First-principles data

Task: estimate the RPBE on rescaled r2SCAN geometries result for a free-standing 0.61 nm diameter [001] nanowire of tetragonal Al3Ti (I4/mmm, No. 139) (D022 structure, 16 atoms per repeat, as Al12Ti4, 300 K, current along the wire) (remark: not checked against measurements; partly reconstructed from the ideal cut).
Answer: ballistic conductance (Fermi level shifted by -0.2 eV) 1.74 G₀, ballistic conductance (Fermi level shifted by -0.1 eV) 1.37 G₀, ballistic conductance (Fermi level shifted by +0.1 eV) 1.50 G₀ and ballistic conductance (Fermi level shifted by +0.2 eV) 1.94 G₀